When the reaction Ga-O + HF → Ga-F + H-O of one molecule with one Ga-O bond in amorphous phase of Ga₂O₃ (after reaction at one 1.84 Å bond chosen for a low-lying TS, a site with 4 O neighbors on the attacked Ga and 3 Ga on the leaving O, at 94° and 118° to the bond) is calculated with r2SCAN+rVV10 (remark: a learned potential made the glass; other bonds change too; the attacked bond doesn't fully break), the Bader charge on the attacked Ga atom is 2.01 e, the AIM charge on the departing oxygen atom is -1.32 e, the partial charge (Bader) on the molecule's F is -0.79 e and the Bader charge on the transferred H atom is 0.68 e.